Calculated properties

Calculations on an N vacancy plus H close to the interface between Al₂O₃ and the (0001) face of GaN (4.1 Å into the GaN from interface 1, the Ga face, (0001), of GaN against Al2O3) with hybrid DFT (HSE06) (remark: one site in one model; this method missed its lab check) yield an isotropic hyperfine coupling constant A_iso of the 69Ga nucleus with the most spin density, charge state +1 of 706.8 MHz.
With hybrid DFT (HSE06), we obtain for an N vacancy with added 2 H near the interface of Si3N4 on the polar faces of GaN (1.5 Å into the amorphous Si3N4 from interface 1, the Ga face, (0001), of GaN against Si3N4) (remark: one site in one model; the passivant doesn't stay bonded at the defect; the defect moves or rebonds away from this site; this method missed its lab check) an isotropic hyperfine coupling constant A_iso of the 69Ga nucleus with the most spin density, charge state +2 of 1257.8 MHz.